DFT results

LAK ΔSCF on r²SCAN geometries run on W(110)/a-Al2O3/W(110) MIM structure with 6.2 added oxygen atoms per nm², W atom (bonded to 2 O at 2.14 to 2.41 Å, 1 Al at 2.62 Å and 7 W at 2.63 to 3.18 Å; in the electrode's outer plane) in a stack (remark: atoms' shifts narrowly missed their lab check; one small model of the interface; the stack has a lower, rebuilt form) finished: W 4f7/2 core-level binding energy referenced to E_F and calibrated against one experimental peak = 31.30 eV, W 4f CLS vs. mean BE inside the electrode = 0.11 eV